First-principles data

rVV10 run on tetragonal OTeZr (P4/nmm, no. 129), I_Te, sublattice concentration 1/8 (remark: doubtful) finished: calculated widest gap near the Fermi level = 0.656 eV